* Pm-3m NiAl(111) on R-3 La4Ti3O12(01-12): r2SCAN+rVV10 with HSE06 band edges (remark: this method failed a lab check: a barrier's change between two metals on one substrate) n-SBH 0.475 eV, p-SBH 4.02 eV
* cubic RuAl(110)/cubic BaZrO₃(110) interface, coincidence cell 2: r2SCAN+rVV10 with HSE06 band edges (remark: this method failed a lab check: a barrier's change between two metals on one substrate) n-SBH 0.721 eV, p-SBH 3.96 eV
* orthorhombic YGe(010)/rhombohedral BaTiO₃(112̄0) interface: r2SCAN+rVV10 with HSE06 band edges (remark: this method failed a lab check: a barrier's change between two metals on one substrate) n-SBH 0.216 eV, p-SBH 3.45 eV
* monolayer HfSe₂/ZrN(100) interface: r2SCAN+rVV10 with HSE06 band edges (remark: this method failed a lab check: a barrier's change between two contacts, against spectra) n-SBH 0.135 eV, p-SBH 1.00 eV
* α2-Ti₃Al(0001)/PbFCl-type NdOCl(001) interface: r2SCAN+rVV10 with HSE06 band edges (remark: this method failed a lab check: a barrier's change between two metals on one substrate; 4f levels left out) n-SBH 1.63 eV, p-SBH 4.31 eV
* monoclinic CuAl(001)/zinc-blende AlSb(100) interface, coincidence cell 2: r2SCAN+rVV10 with HSE06 band edges (remark: this method failed a lab check: a barrier's change between two metals on one substrate) n-SBH 1.20 eV, p-SBH 0.357 eV
* tetragonal Ti₅Te₄(100)/cubic BaSnO₃(110) interface: r2SCAN+rVV10 with HSE06 band edges (remark: this method failed a lab check: a barrier's change between two metals on one substrate) n-SBH -0.325 eV, p-SBH 2.91 eV
* Pnma CoB(001) on P42/mnm TiO2(110): r2SCAN+rVV10 with HSE06 band edges (remark: this method failed a lab check: a barrier's change between two metals on one substrate) n-SBH 0.410 eV, p-SBH 2.96 eV
* hexagonal WN(101̄2)/cubic CaS(100) interface: r2SCAN+rVV10 with HSE06 band edges (remark: this method failed a lab check: a barrier's change between two metals on one substrate) n-SBH 0.912 eV, p-SBH 2.48 eV
* Ta on InGaAs₂(001): r2SCAN with HSE06 band edges (remark: this method failed a lab check: a barrier's change between two contacts on one III–V crystal; this method failed a lab check: a barrier's change between two nitrides or other such compounds on Si or Ge) n-SBH -0.0276 eV, p-SBH 0.547 eV
* bcc Nb(110)/fluorite CaF₂(111) interface: r2SCAN+rVV10 with HSE06 band edges (remark: this method failed a lab check: a barrier's change between two metals on one substrate) n-SBH 2.68 eV, p-SBH 6.81 eV
* Ag on InGaAs₂(001): r2SCAN with HSE06 band edges (remark: this method failed a lab check: a barrier's change between two contacts on one III–V crystal; this method failed a lab check: a barrier's change between two nitrides or other such compounds on Si or Ge) n-SBH 0.0582 eV, p-SBH 0.461 eV
* Ca on AlP(110): r2SCAN with HSE06 band edges (remark: this method failed a lab check: a barrier's change between two contacts on one III–V crystal; this method failed a lab check: a barrier's change between two nitrides or other such compounds on Si or Ge) n-SBH 0.468 eV, p-SBH 1.79 eV
* Pm-3m TmIn3(100) on P63mc AlN(10-10): r2SCAN+rVV10 with HSE06 band edges (remark: this method failed a lab check: a barrier's change between two metals on one substrate; 4f levels left out) n-SBH 2.16 eV, p-SBH 3.48 eV
* cubic ZrB₁₂(100)/tetragonal ZrO₂(100) interface, coincidence cell 3: r2SCAN+rVV10 with HSE06 band edges (remark: this method failed a lab check: a barrier's change between two metals on one substrate) n-SBH 1.20 eV, p-SBH 4.49 eV
* β-Ta₂N(0001)/cubic Na₂Se(111) interface: r2SCAN+rVV10 with HSE06 band edges (remark: this method failed a lab check: a barrier's change between two metals on one substrate) n-SBH 0.375 eV, p-SBH 2.57 eV
* fcc Pt(110)/pyrochlore La₂Zr₂O₇(110) interface: r2SCAN+rVV10 with HSE06 band edges (remark: this method failed a lab check: a barrier's change between two metals on one substrate) n-SBH 2.43 eV, p-SBH 3.12 eV
* fcc Pt(110)/orthorhombic LaOS(110) interface: r2SCAN+rVV10 with HSE06 band edges (remark: this method failed a lab check: a barrier's change between two metals on one substrate) n-SBH 2.04 eV, p-SBH 0.471 eV
* L21 Co₂FeAl(110)/cubic NaCl(100) interface, coincidence cell 3: r2SCAN+rVV10 with HSE06 band edges (remark: this method failed a lab check: a barrier's change between two metals on one substrate) n-SBH 2.81 eV, p-SBH 3.87 eV
* rutile RuO₂(110)/zircon-type HfSiO₄(100) interface: r2SCAN+rVV10 with HSE06 band edges (remark: this method failed a lab check: a barrier's change between two metals on one substrate) n-SBH 4.22 eV, p-SBH 3.07 eV
* Fm-3m Cu(100) on Pbam PbZrO3(001): r2SCAN+rVV10 with HSE06 band edges (remark: this method failed a lab check: a barrier's change between two metals on one substrate) n-SBH 0.777 eV, p-SBH 2.76 eV
* Ti on ZnSe(110): r2SCAN with HSE06 band edges (remark: this method failed a lab check: a barrier's change between two contacts on one III–V crystal; this method failed a lab check: a barrier's change between two nitrides or other such compounds on Si or Ge) n-SBH 0.462 eV, p-SBH 1.83 eV